First-principles data

GaN (P63mc), ordered alloy with In on 1 of 6 Ga sites, wurtzite structure, neutral Ga5InN6 cell of symmetry P31m, in tension along [0001], other stresses relaxed by DFT (r2SCAN) → strain energy at 13.8% tensile strain 192.5 meV per atom, strain energy at 15% tensile strain 219.5 meV per atom
elemental silicon (#227), ordered substitutional alloy with B occupying 1/16 of the Si sites, neutral Si15B cell of symmetry F-43m, in tension along [111], other stresses relaxed by DFT (r2SCAN) → strain energy at 1% tensile strain 1.0 meV per atom, strain energy at 2.5% tensile strain 6.1 meV per atom, strain energy at 5% tensile strain 24.4 meV per atom, strain energy at 7.5% tensile strain 54.4 meV per atom, strain energy at 10% tensile strain 95.4 meV per atom, strain energy at 12.5% tensile strain 145.5 meV per atom